We ran PBEsol on rescaled r2SCAN geometries on H trapped at a vacancy in Nb in Im-3m (H next to 5 Nb) and found that its ZPE-uncorrected E_bind(H_i–vacancy) with attraction taken as positive is 0.37 eV and its trapping energy of interstitial hydrogen at the vacancy (positive if trapping is favourable, including r2SCAN zero-point energy) is 0.45 eV.
We ran HSE06 on r2SCAN geometries on an extra Zn atom in densified amorphous SiO₂ (charge state 0, averaged over cells) (remark: not checked against measurements; the glass is a bond-switching model) and found that its Em for migration 10 Å away from the lowest-energy site is 1.78 eV.
When a pair of neutral V and Mn atoms in vacuum (lowest state found, impact parameter b = 0, vs. Ecm) is calculated with scalar-relativistic r2SCAN (remark: not checked against measurements), the apsis of the collision at 300 eV is 0.686 Å, the apsis of the collision at 1000 eV is 0.507 Å and the apsis of the collision at 3000 eV is 0.3414 Å.
We ran r2SCAN+rVV10 on rev-vdW-DF2 geometries on one bismuth atom on an unsupported 1H-phase NbS₂ monolayer with one sulfur vacancy on the upper side (remark: this method missed its lab check; noisy, as this method makes the sheet falsely magnetic) and found that its E_sheet + E_free atom − E_sheet+atom at the most stable site is 2.55 eV, its transition-state energy for penetration relative to the free atom is 2.43 eV, its energy relative to an adatom on the pristine sheet at its deepest site is -0.47 eV and its energy at the through-sheet saddle point with respect to an adatom on the defect-free sheet is 4.52 eV.